formula	symmetry	experiment	theory	remark	maximum spin magnetic moment on a single atom [Bohr magnetons]
YMnAl3	#62	-	PBE	-	1.990
La4Al3FeO12	Im-3m	-	PBEsol	-	3.915
CsCrCl3	C2/m	CsCrCl3 (phase not stated): ordered moment = 3.2 μB (for Cr, neutron diffraction)	PBEsol	not the ground state	3.598
CdMnSeTe	#8	-	LDA	-	4.741